First-principles data

1. unsupported (0001) nanosheet of 7 cation layers taken from the wurtzite polymorph of GaN (P6_3mc), 2×2 cell, with 3 × (OH⁻ added on the positive face and H⁺ added on the negative face) per 35 Å² cell: one-shot HSE06 on r²SCAN+rVV10 orbitals and geometries (remark: not checked against measurements) surface energy (mean of both faces, relative to the crystal and free H2O at 0 K) 0.29 J/m2, energy relative to the bulk wurtzite (P63mc) phase and free H2O at 0 K 45.7 meV per cation
2. freestanding HfO2 membrane with (001) faces and 8 cation layers, derived from the tetragonal P42/nmc polymorph, indexed on a 3.6 × 3.6 × 5.2 Å cell, with 2 × (O replaced by 2 F) on each face per 25 Å² cell: r²SCAN+rVV10 (remark: not checked against measurements; it may have no barrier to the lower form; only metastable) surface energy (mean of both faces, relative to the crystal and free HF and H2O at 0 K) -0.82 J/m2, energy relative to the bulk monoclinic (P21/c) phase and free HF and H2O at 0 K -35.6 meV per cation, energy change from the bare film (per O replaced by 2 F, taking up HF and giving off H2O, negative if favorable) -2.063 eV, energy above the lowest structure found for this film 92 meV per cation, change in ionisation energy from the bare film (from the bulk band edge, mean of both faces) 0.43 eV
3. free-standing 8-cation-layer (11-20) slab of hexagonal P-3m1 La2O3, indexed on a 3.9 × 3.9 × 6.1 Å cell, with 4 H2O taken up on each face per 41 Å² cell: one-shot HSE06 on r²SCAN+rVV10 orbitals and geometries (remark: the same calculation in r2SCAN+rVV10 missed its lab check) surface energy (mean of both faces, relative to the crystal and free H2O at 0 K) -0.72 J/m2, energy change from the bare film (per H2O taken up, negative if favorable) -1.140 eV
4. a free-standing (110) film of 4 cation layers cut from rutile (P42/mnm) SnO2, 2×1 cell, with 2 × (O added as a peroxide) on each face per 43 Å² cell: r²SCAN+rVV10 (remark: not checked against measurements) surface energy (mean of both faces, relative to the crystal and free O2 at 0 K) 2.06 J/m2, energy relative to the bulk rutile (P42/mnm) phase and free O2 at 0 K 690.5 meV per cation, energy change from the bare film (per O added as a peroxide, taking up O2, negative if favorable) 0.729 eV, magnitude of the difference between its faces' vacuum levels 0.00 eV, change in ionisation energy from the bare film (from the bulk band edge, mean of both faces) 0.22 eV
5. a free-standing (111) film of 5 cation layers cut from non-polar orthorhombic (Pbcn) Hf0.5Zr0.5O2, indexed on a 4.9 × 5.7 × 5.2 Å cell, Hf and Zr in alternate planes, at -1.5% biaxial strain, bare: LDA on r²SCAN+rVV10 geometries (remark: not checked against measurements; it may have no barrier to the lower form; only metastable) surface energy (mean of both faces, relative to the equally strained crystal) 1.46 J/m2, energy relative to the bulk monoclinic (P21/c) phase without strain 617.6 meV per cation, vacuum level at the polarization's positive face minus that at its negative face 0.09 eV
6. free-standing fluorite (Fm-3m) CeO2(100) slab with 6 cation layers, at +2% biaxial strain, bare: one-shot HSE06 on r²SCAN+rVV10 orbitals and geometries (remark: not checked against measurements) surface energy (mean of both faces, relative to the equally strained crystal) 1.46 J/m2, energy relative to the bulk cubic (fluorite, Fm-3m) phase without strain 531.5 meV per cation, energy of the equally strained crystal that it was cut from relative to the bulk cubic (fluorite, Fm-3m) phase without strain 67.5 meV per cation
7. platinum [No. 225], (553) surface plane, unreconstructed, vicinal to (111): PBEsol (remark: not checked against measurements) surface energy 1.97 J/m2; vs expt.: Pt (Fm-3m): mean surface energy 2.28 J/m² (solid at melting point)
8. Rh [Fm-3m], (7 7 -1) surface, unreconstructed, vicinal to (110): RPBE on rescaled PBEsol geometries (remark: not checked against measurements) surface energy 2.13 J/m2
9. freestanding ZrO2 membrane with (101) faces and 5 cation layers, derived from the tetragonal P42/nmc polymorph, indexed on a 3.6 × 3.6 × 5.2 Å cell, with 4 × (O added as a peroxide) on each face per 45 Å² cell: PBEsol on r²SCAN+rVV10 geometries (remark: not checked against measurements; it may have no barrier to the lower form; only metastable) surface energy (mean of both faces, relative to the crystal and free O2 at 0 K) 1.72 J/m2, energy relative to the bulk monoclinic (P21/c) phase and free O2 at 0 K 567.5 meV per cation, energy change from the bare film (per O added as a peroxide, taking up O2, negative if favorable) 0.377 eV, magnitude of the difference between its faces' vacuum levels 0.13 eV
10. a free-standing (-201) film of 6 cation layers cut from β (C2/m) Ga2O3, indexed on a 12.2 × 3.0 × 5.8 Å cell, 2×1 cell, with 2 × (O added as a peroxide) on each face per 45 Å² cell: r²SCAN on r²SCAN+rVV10 geometries (remark: not checked against measurements) surface energy (mean of both faces, relative to the crystal and free O2 at 0 K) 2.25 J/m2, energy relative to the bulk β (C2/m) phase and free O2 at 0 K 523.9 meV per cation, energy change from the bare film (per O added as a peroxide, taking up O2, negative if favorable) 1.632 eV, magnitude of the difference between its faces' vacuum levels 0.00 eV
11. WSi2, (4 3 -1) surface, C11b structure, unreconstructed, vicinal to (110), third lowest-energy edge termination in PBEsol at midway chemical potentials, whose least coordinated atom is W with 5 neighbours, with 1 fewer Si atom per period than the crystal and its terraces would have: PBEsol (remark: not checked against measurements) surface energy (chemical potentials midway between the pure elements' limits) 3.02 J/m2
12. titanium(III) nitride [No. 225], (112) surface plane, unreconstructed, vicinal to Ti-ended (111), lowest-energy edge termination in PBEsol at midway chemical potentials, whose least coordinated atom is N with 3 neighbours, with 1.3 more N atoms per period than the crystal and its terraces would have: RPBE on rescaled PBEsol geometries (remark: not checked against measurements; a single point with large forces left, so relaxing it would change the energy) surface energy (chemical potentials midway between the pure elements' limits) 2.43 J/m2